r2SCAN meta-GGA predicts that Cl trapped at a vacancy of Ru in RuAl (space group Pm-3m) (Cl next to 8 Al and 3 Ru, including the vacancy's formation, Cl taken from HCl with release of H2, removed Ru referred to the pure element) (remark: not checked against measurements) has a dissolution energy neglecting zero-point vibrations of 3.87 eV and a ZPE-corrected solution energy of 3.85 eV.
r2SCAN+rVV10 gives the reaction Si-O + H2 → Si-H + H-O of one molecule with one Si-O bond in P2O5-SiO2 glass with an atomic ratio Si:P of 8:1 (model composition Si$_{32}$P$_4$O$_{74}$) (for cleavage of one 1.63 Å bond selected for a low transition-state energy, where the attacked Si has 4 O neighbors and the departing O has 2 Si neighbors, with an Si–O–Si angle of 127°) (remark: this method missed its lab check on reaction energies; the glass is a bond-switching model) a reaction free energy ΔG (T = 25 °C, p = 1 bar for each gas) of 1.46 eV, a reaction free energy ΔG (T = 400 °C, p = 1 bar for each gas) of 1.91 eV and a reaction free energy ΔG (T = 900 °C, p = 1 bar for each gas) of 2.50 eV.
RPBE//r2SCAN+rVV10 gives the reaction SiH4(g) → SiH3* + H* (dissociative adsorption) at the two atoms of one dimer (bare Si and bare Si) on clean Si(001)-(2×1) with one C atom in the nearest equivalent top-layer site not bonded to the reaction site (surface cell area 2.36 nm²) (remark: r2SCAN+rVV10 missed its lab check on barriers) an activation barrier relative to the adsorbed state of 0.23 eV, a relative energy of the transition state (zero = separated reactants) of 0.23 eV and a backward reaction barrier of 1.96 eV.
HSE06 hybrid DFT predicts that N on O's site with added H near the interface of amorphous SiO2 on amorphous InGaZnO4 (model 2) (1.5 Å into the amorphous InGaZnO4 from interface 1) (remark: one site in one model; an unsure charge correction; the passivant doesn't stay bonded at the defect; a nearby site is lower; a lower state of another sort isn't counted; includes a wider rearrangement of the stack; its depth differs with its charge; not checked against measurements) has an E$_b$(H) at E$_F$ = E$_V$ of a-InGaZnO$_4$ (vs. free H atom, E$_b$ > 0 means bound) of 6.40 eV.
HSE06 ΔSCF on r2SCAN+rVV10 geometries gives a surface Zn atom (bonded to 3 O, and to Xe of the adsorbate; 1.9 Å below the adsorbate-free surface's top heavy atom) beside reacted XeF2 (split into Xe (on Zn) and 2 × F (on Ga)) on InGaZnO$_4$ (amorphous, bare surface) (adsorption density 0.86 nm⁻²) (remark: its lab check passed, but had no case like this; one small patch, and a learned potential made the glass; its calibration, in a metal, may not carry over; other products may be lower) a Zn 2p3/2 core-level binding energy (CLBE, from the surface's pre-adsorption vacuum level, aligned to one measured peak) of 1027.90 eV.
r2SCAN meta-GGA gives In on Si's site next to interstitial H in diamond cubic Si (space group Fd-3m) (in its lowest form at each charge) an algebraically smallest eigenvalue of P$_{ij}$, the elastic dipole tensor, in the 0 charge state (positive if the crystal expands) of 10.0 eV, a second-largest principal component of the elastic dipole tensor for charge state 0 (positive if the defect expands the lattice) of 11.5 eV and a highest principal component of the elastic dipole tensor, P$_{max}$ (charge state 0, positive for expansion of the host) of 12.6 eV.
HSE06 hybrid DFT gives a Br substitutional on O in alpha-quartz SiO$_2$ (μ$_{tot}$(q = +1) = 0 μB, μ$_{tot}$(q = 0) = 1 μB) (remark: one vibration describes it poorly; such values missed their lab check) a Huang–Rhys factor S for relaxation in charge state +1 from the geometry of charge state 0 of 61, an effective phonon energy ħΩ in charge state +1, along the +1/0 configuration coordinate of 49 meV, an effective phonon energy ħΩ in charge state 0, along the +1/0 configuration coordinate of 47 meV and a luminescence band width at 0 K for capture of a hole by the defect with charge 0 of 0.67 eV.
r2SCAN meta-GGA gives the perfect screw dislocation in BAs (space group F-43m) (Burgers vector 1/2⟨110⟩, line along ⟨110⟩, core structure: glide set, reconstructed with a double period, dipole array with cores 17 Å apart) (remark: not checked against measurements) a minimum bond angle in the dislocation core of 88 °, a widest bond angle at the dislocation core of 129 °, a minimum relative change in atomic Voronoi volume at the dislocation core, relative to bulk of -5.3 % and an upper limit of the per-atom Voronoi volume change with respect to the perfect crystal, core region of 17.3 %.
a collision-limit estimate on CCSD(T)//PBE0-D3(BJ) predicts that the gas-phase reaction GaH2(OH) → GaH2 + OH (remark: not checked against measurements) has an upper-limit estimate of log10(k$_∞$ / s⁻¹) at T = 200 °C of -32.8, an upper-limit estimate of log10(k$_∞$ / s⁻¹) at T = 300 °C of -24.0 and an upper-limit estimate of log10(k$_∞$ / s⁻¹) at T = 400 °C of -17.9.
PBE0-D3(BJ)//ωB97X-D3(BJ) predicts that the gas-phase dissociative electron attachment e⁻ + AlMe2(NH2) → AlMe2⁻ + NH2 (remark: not checked against measurements) has a thermochemical threshold at 0 K of 3.70 eV.
DFT (PBEsol) gives cubic Al (space group #225) ([111] tensile deformation with full transverse and shear relaxation) (remark: past the first instability in r2SCAN) a Cauchy stress at 17.5% tensile strain of 10.3 GPa, a Cauchy stress at 20% tensile strain of 10.9 GPa, a Cauchy stress at 22.5% tensile strain of 11.3 GPa, a Cauchy stress at 25% tensile strain of 11.6 GPa, a Cauchy stress at 27.5% tensile strain of 11.8 GPa and a Cauchy stress at 30% tensile strain of 11.8 GPa.
DFT (PBEsol) gives the S adatom on the (111) surface of cubic Pt (space group #225) (unreconstructed vicinal (332), close-packed B-type steps (triangular microfacet), terrace width 12.8 Å, one S per 8.3 Å of step length, S in an fcc site at the step, bound to 2 terrace and 1 step-foot Pt) a z − z(unrelaxed step edge) of -0.63 angstrom, a Δx from the unrelaxed step edge (+x towards the lower terrace) of 2.55 angstrom and a d$_{min}$(S-Pt) of 2.26 angstrom.